| Crystal | Functional | Remark | Result |
|---|---|---|---|
| monoclinic HgCdO2(11-1)/cubic antiperovskite K3OI(110) | r2SCAN+rVV10 with HSE06 band edges | - | valence band offset (film relative to the substrate) -1.27 eV; conduction band offset (film relative to the substrate) -1.78 eV |
| cubic BAs(110)/cubic BeS(110) | r2SCAN+rVV10 | this method missed its lab check | conduction band offset (film relative to the substrate) 0.12 eV |
| scheelite-type SrZnF4(101)/orthorhombic InGaN2(010) [wurtzite (10-10)] stack | r2SCAN+rVV10 | - | work of separation W_sep 1.53 J/m2; d_min (film–substrate) 1.87 angstrom; potential step due to the interface dipole 0.39 eV |
| V2Ga5/Si(110) Schottky contact | r2SCAN | - | specific interfacial energy 0.99 J/m2 |
| tetragonal AlInP2(112) [zincblende (110)]/cubic Ge(110), lattice match 2 | r2SCAN+rVV10 with HSE06 band edges | not checked against measurements | valence band offset (film relative to the substrate) -1.29 eV; conduction band offset (film relative to the substrate) 0.22 eV |
| cubic ZrRu(110)/rhombohedral LaCuO2(01-12) stack | r2SCAN+rVV10 | this method failed a lab check: work of separation | work of separation W_sep 1.82 J/m2 |
| interface of BaSnO3 with BaTiO3 (substrate: PbSnO3(001)) | a dielectric-dependent hybrid + SOC | this method failed a lab check: barrier for electrons | conduction band offset (second layer relative to the first layer) 0.630 eV |
| tetragonal Ca4As2O(001)/hexagonal MgTe(10-10) stack | r2SCAN+rVV10 | - | work of separation W_sep 0.64 J/m2; d_min (film–substrate) 2.60 angstrom; potential step due to the interface dipole -1.39 eV |
| LiYF4(112) (scheelite structure) covered by Ti(0001) | r2SCAN+rVV10 | - | separation between the metal and substrate slabs 1.52 angstrom |
| Zr-terminated Zr2SnC(0001) (211 MAX structure) covered by Ir(001) | r2SCAN+rVV10 | this method failed its lab check | work of separation W_sep 6.01 J/m2; effective work of adhesion min(W_sep, 2γ_metal) 6.01 J/m2 |
| YRh2/AlN(0001) Schottky contact | r2SCAN with HSE06 band edges | this method failed its lab check | n-type Schottky barrier 2.97 eV; p-type Schottky barrier 2.64 eV |
| monoclinic Y2SiO5(11-1)/orthorhombic BaCu2S2(001) | r2SCAN+rVV10 with HSE06 band edges | - | valence band offset (film relative to the substrate) -3.70 eV; conduction band offset (film relative to the substrate) 0.83 eV |